Computed values

(101)-oriented α-cristobalite SiO2 with a single-silanol surface concentration of 4.9 × 10¹⁴ cm⁻², C atom (in C2H6Ga; bonded to 2 H, C and Ga) of the adsorbed product of the step O-GaEt2* → O-GaHEt* + CH2=CH2 (earlier: GaEt3 binds at O-H and loses Et as C2H6), adsorbate coverage of 0.61 per nm² | r2SCAN ΔSCF on r2SCAN+rVV10 geometries (remark: its lab check passed, but had no case like this; the product may have lower forms) | C 1s binding energy (referenced to the vacuum level of the adsorbate-free surface, calibrated to one measured line): 289.53 eV
Si(100)-(2×1) with one OH and one H coadsorbed on each dimer in a non-alternating arrangement along the row, C atom (in a molecule with no bond to the surface; bonded to 3 H and C) of intact adsorbed SiMe3(OEt), adsorbate coverage of 0.85 per nm² | PBEsol ΔSCF on r2SCAN+rVV10 geometries (remark: its lab check passed, but had no case like this; the surface is metastable, as it has a lower form) | C 1s binding energy (referenced to the vacuum level of the adsorbate-free surface, calibrated to one measured line): 290.21 eV